Calculated properties

We ran BLYP on In₄GaAl₃Sb₈ in P4̄m2 and found that its volume is 35 Å³ per atom. We ran HISS+SOC on GaAl3As2Sb2 in P3m1 (+3.38% shear strain between [0001] and [11-20]) and found that its calculated band gap is 0.5 eV. When Ta₂NbSi₂ in P4/mbm is calculated with MS-PBEl, the formation energy is -0.5 eV per atom. When Ba₂ZrNbO₆ in Fm3̄m (at 6 GPa) is calculated with optB88-vdW, the calculated band gap is 0.0 eV. When Cs₂Sn₂Cl₅I in Amm2 (biaxial ε_∥ = -2%, (001) plane) is calculated with DFT-PBEsol, the volume is 35 Å³ per atom. We ran HISS on CdInPSe in R3m and found that its calculated band gap is 1.7 eV. We ran TM on Sr2AuIn3 in Cm (remark: doubtful: it includes the strain energy of another functional's geometry) and found that its formation energy is -0.5 eV per atom. We ran DFT-r2SCAN on Mg2SSe in I-42d and found that its lattice constant a is 5.798 Å, its lattice constant c is 11.57 Å, its density is 2.726 g/cm³, its mean distance to the nearest neighbour is 2.483 Å, its shortest distance from Mg to its first shell of neighbours is 2.456 Å and its longest distance from Mg to its first shell of neighbours is 2.563 Å.